DFT results

Q: What does r²SCAN+rVV10 give for P21/c ZrO2 with 6.25% of the cations replaced by Y and 3.12% by Mo (stress-free, one quasi-random Zr29Y2MoO64 cell) (remark: not checked against measurements)?
A: The smallest pseudocubic lattice constant is 5.137 Å, the median of the three pseudocubic lattice parameters is 5.242 Å and the max(apc, bpc, cpc) is 5.295 Å.